{"compound": "monoclinic C16H10HgN4S4", "space_group": "C2, No. 5", "system": "-0.8% biaxial strain in the (001) plane", "method": "r2SCAN+D3(BJ)", "remark": "doubtful", "electron band mass [m_0]": 0.69}
{"compound": "Ca2Ta2O7", "space_group": "Fd-3m", "system": "+1.6% uniaxial strain along [111], other dimensions held", "method": "GGA-PBEsol", "directional harmonic mean hole mass ⟨1/m_h*⟩⁻¹ [m_0]": 1.605, "strain energy E_s [meV/atom]": 2.790, "uniaxial stress (tension positive) [GPa]": 4.736}
{"compound": "hexagonal Cs4K2SbP", "space_group": "P-6m2, No. 187", "system": "+2% uniaxial strain along [0001], other dimensions held", "method": "r²SCAN", "electron band mass [m_0]": 0.20}
{"compound": "monoclinic Sr2ZrTiO6", "space_group": "P21/c, No. 14", "system": "on the lattice of Sr2ZrSnO6", "method": "GGA-PBEsol", "electron band mass [m_0]": 0.72}
{"compound": "monoclinic Co8BC3", "space_group": "C2/m, No. 12", "system": "spins ferromagnetic", "method": "GGA-PBEsol", "remark": "doubtful", "magnetic moment per atom [μB per atom]": 0.06}
{"compound": "monoclinic GePSe", "space_group": "C2/m, No. 12", "method": "LDA", "cell volume per atom [Å³/atom]": 22.0}
{"compound": "triclinic C20H16Br4InS8Se8", "space_group": "P-1, No. 2", "system": "at 2 GPa", "method": "BEEF-vdW", "N(E) within ~0.4 eV of E_F [states/eV per atom]": 0.064}
{"compound": "tetragonal YCu2Sn2", "space_group": "P4/nmm, No. 129", "system": "+2% biaxial strain in the (001) plane", "method": "rMS-RPBEl", "remark": "doubtful", "N(E) within ~0.2 eV of E_F [states/eV per atom]": 0.312}
{"compound": "cubic TaNiGa", "space_group": "F-43m, No. 216", "method": "GGA-PBEsol", "computed lowest direct bandgap [eV]": 0.248}
{"compound": "rhombohedral Be2Hg3Se2Te3", "space_group": "R3m, No. 160", "method": "PET-OMat-S (machine-learned potential)", "formation enthalpy [eV atom⁻¹]": -0.17}
{"compound": "trigonal MoTi2SnS8", "space_group": "P3m1, No. 156", "method": "r²SCAN", "remark": "doubtful: it includes the strain energy of another functional's geometry", "formation enthalpy [eV atom⁻¹]": -1.02}
{"compound": "trigonal LiGeBiTe3", "space_group": "P3m1, No. 156", "method": "GAM", "formation enthalpy [eV atom⁻¹]": -0.24}
{"compound": "trigonal AgCoRhF6", "space_group": "P312, No. 149", "method": "r2SCANh", "magnetic moment per atom [μB per atom]": 0.33}
{"compound": "tetragonal In2Sc3Ga2N7", "space_group": "I4mm, No. 107", "method": "GGA-PBEsol", "formation enthalpy [eV atom⁻¹]": -0.84}
{"compound": "BaAgAlF6", "space_group": "P312", "system": "at 6 GPa", "method": "HSE06", "computed E_gap [eV]": 5.12}
{"compound": "trigonal LaNiO6Br", "space_group": "P312, No. 149", "method": "CHGNet 0.3.0 (machine-learned potential)", "remark": "not the ground state", "isotropic shear modulus μ (Hill approximation) [GPa]": 31.81, "Hill Young's modulus E_H [GPa]": 88.17, "elastic constant C11 [GPa]": 184.2, "elastic constant C12 [GPa]": 116.9, "elastic constant C13 [GPa]": 101.3, "elastic constant C33 [GPa]": 158.2}